Ni3Ir2Pt2 (space group C2/m) by DFT (r2SCAN) → computed band gap including spin-orbit coupling 0.00 eV